DFT results

Compound & System & Theory & Remark & Δ(2γ_int) per solute atom in the Rice-Wang model, solute at its most stable site on either fracture surface (negative = embrittling) [eV] & Change in work of separation per area, solute in the most favourable surface site on either side of the fracture [J/m2] \\
\hline
Ir at the Σ9 (114)[1-10] symmetric tilt grain boundary in bcc Mo & one solute atom per 0.84 nm² & r2SCAN meta-GGA & only its sign was checked against measurements & 0.27 & 0.05 \\